First-principles data

crystal & space group & system & functional & remark & result \\
\hline
pyrochlore Dy$_2$V$_2$O$_7$ & - & (111) facet & r²SCAN & - & surface energy 0.94 J/m² \\
Mn6Fe7 & C2/m & - & r²SCAN & - & enthalpy of formation 0.10 eV per atom \\
ZnAlON & Pmc2$_1$, no. 26 & - & AFQMC on cohesion (with the RPA's size correction) & - & E$_{coh}$ (AFQMC) 4.872 eV per atom; relative correlation contribution to the cohesive energy 36 % \\
KNaS & Pnma, no. 62 & - & r²SCAN & - & K$_0$ 28 GPa \\
Ti$_8$Nb$_2$Os & C2/m, no. 12 & - & r²SCAN & the magnetic order is undecided & net spin moment 0.00 μB per atom \\
AgPS$_3$ & C2/m, no. 12 & - & r2SCAN+rVV10 & - & enthalpy of formation -0.24 eV per atom \\
L12 Ni3Ge & Pm-3m & - & r²SCAN & - & K$_0$ 215 GPa \\
KInSe2 & I4/mcm & (100) surface & r²SCAN & - & surface energy 0.23 J/m² \\